{"formula": "Ni9GaGe2", "sg": "P-3m1", "xc": "DFT (r2SCAN)", "near-Fermi-level density of states (DOS, window half-width ≈ 0.4 eV) [states/eV per atom]": 0.616, "spin polarization P close to the Fermi level [%]": -33.11, "maximum zone-centre phonon frequency ω_max of the modelled cell [cm-1]": 297.9, "highest spin moment of any atom [μ_B]": 0.198, "mixing enthalpy with respect to Pm-3m Ni3Ge and Pm-3m Ni3Ga [meV atom⁻¹]": -0.745}